DFT results

WC predicts that ordered Mg$_{0.5}$Zn$_{0.5}$Se (space group Cm) has an electron effective mass m* of 0.14 m_0.
HSE06 gives NaYIn2Cl6 (space group R3) (remark: doubtful) an electron effective mass m* of 0.69 m_0.
PBEsol gives ordered Li$_{3}$Sb$_{0.5}$As$_{0.5}$ (space group P4/nmm) (periodic 2/2 multilayer) (remark: doubtful) an electron effective mass m* of 0.39 m_0.
MGGAC predicts that BaAsH (space group P2$_{1}$/m) has an electron effective mass m* of 0.47 m_0.
HSE06 predicts that GaAlPSb (space group P3m1) has an electron effective mass m* of 0.19 m_0.
r2SCAN predicts that CdTl$_{2}$GeS$_{4}$ (space group I$\bar{4}$2m) has an electron effective mass m* of 0.44 m_0.
LDA predicts that Zn$_{4}$MgSeTe$_{4}$ (space group R3m) has an electron effective mass m* of 0.13 m_0.
HSE06 predicts that TlLi$_{2}$PO$_{4}$ (space group I$\bar{4}$2m) has an electron effective mass m* of 0.70 m_0.
r2SCAN+SOC predicts that SnLi$_{2}$GeSe$_{2}$S$_{2}$ (space group Fmm2) has an electron effective mass m* of 0.50 m_0.
r2SCAN predicts that rubidium hexafluorotantalate(V) (RbTaF$_{6}$) (space group Fm$\bar{3}$m) (remark: doubtful) has an electron effective mass m* of 8.49 m_0.
PBEsol predicts that HgCdBeTe$_{3}$ (space group P3m1) has an electron effective mass m* of 0.05 m_0.
r2SCAN predicts that GaSiIO$_{6}$ (space group P312) has an electron effective mass m* of 0.51 m_0.
PBEsol gives Ga$_{2}$AlLaO$_{6}$ (space group R$\bar{3}$) an electron effective mass m* of 0.41 m_0.
HSE06 gives Al$_{5}$PAs$_{2}$Sb$_{2}$ (space group R3m) (remark: doubtful) an electron effective mass m* of 0.34 m_0.
LDA predicts that SrGe$_{2}$Br$_{5}$Cl (space group Cm) has an electron effective mass m* of 0.64 m_0.
optPBE-vdW gives GaAl2BSb4 (space group Pm) (remark: doubtful: the gap is so narrow that the bands may be inverted) an electron effective mass m* of 0.19 m_0.
HLE17 predicts that Sc$_{2}$AgRbS$_{4}$ (space group P$\bar{6}$m2) has an electron effective mass m* of 1.19 m_0.
HSE06 gives BaMo2O4 (space group Imma) (remark: doubtful) an electron effective mass m* of 1.25 m_0.
PBEsol gives SrKP (space group R$\bar{3}$m) an electron effective mass m* of 0.22 m_0.
PBEsol predicts that IrTaGe (space group F$\bar{4}$3m) has an electron effective mass m* of 0.26 m_0.
r2SCAN+D4 gives BiAu$_{2}$K$_{3}$CsSb (space group Pm) an electron effective mass m* of 0.35 m_0.
SCAN predicts that SnThLi$_{2}$Se$_{4}$ (space group P2/m) has an electron effective mass m* of 0.80 m_0.
LDA predicts that BiMgBaH (space group P3m1) has an electron effective mass m* of 0.26 m_0.
LDA gives monoclinic SnHfZn2O6 (space group #14) an electron effective mass m* of 0.27 m_0.